Simulation summary

We ran hybrid DFT (HSE06) on the O-site N dopant in low-density a-InGaZnO₄ (4.75 g/cc) (at an O site originally bonded to Ga at 1.80 Å, Zn at 1.91 Å, Zn at 2.10 Å) (remark: a learned potential made the glass; not checked against measurements, and a related check on crystals missed; one site in one model) and found that its energy of the oxygen vacancy filling reaction with half a molecule of N₂ (defect charge 0 unfilled and -1 filled, Fermi level at the conduction band minimum, negative if favoured) is 0.69 eV and its energy of the oxygen vacancy filling reaction with half a molecule of N₂ (defect charge +2 unfilled and -1 filled, Fermi level at the conduction band minimum, negative if favoured) is -1.37 eV.

When the removal of one surface atom as SiF3(g) on (2×1)-reconstructed Si(100) carrying one H on every dimer atom and 3.4 adsorbed HF/nm² (1.18 nm² cell) is calculated with r2SCAN+rVV10 (remark: not checked against measurements; a rebuilt layer, which a real surface needn't reach; an upper bound), the ΔE_rem (minimum over sites found, any ligands supplied by the surface) is 3.13 eV.